Calculated properties

According to r2SCAN+rVV10, Ca<sub>3</sub>WO<sub>6</sub> in R-3, rhombohedral has an energy of formation of -3.12 eV/atom. In the lab, Ca3WO6 (P21/c) shows a formation enthalpy of -2930.5 kJ/mol (298 K). At the r2SCAN+rVV10 level, Ag<sub>16</sub>BiGa<sub>8</sub>Al<sub>7</sub>Te<sub>32</sub> in I-4, tetragonal shows an energy of formation of -0.32 eV/atom.